Q: What does one-shot HSE06 on r²SCAN+rVV10 orbitals and geometries give for a freestanding (011)-oriented Hf0.5Zr0.5O2 thin film 8 cation layers thick, cut from the ferroelectric orthorhombic Pca2_1 phase (polar axis: c, ordering: alternate Hf and Zr planes, adsorbates: none) (remark: not checked against measurements; includes the effect of the field from its faces' net charge; it may have no barrier to the lower form; only metastable)?
A: The excess energy per surface area (mean of both faces, relative to the crystal) is 1.636 J/m² and the energy relative to the bulk monoclinic (P21/c) phase is 544.4 meV per cation.